Formula & Space group & Case & Functional & Remark & Result \\
\hline
MoW$_{2}$Si$_{6}$ & C2/m & - & revPBE & doubtful: it includes the strain energy of another functional's geometry & formation energy from the elements -0.4 eV/atom \\
BiSnSbTe$_{4}$ & R3m & sheet, layer count 2 & LAK & doubtful & electron affinity χ 4.1 eV \\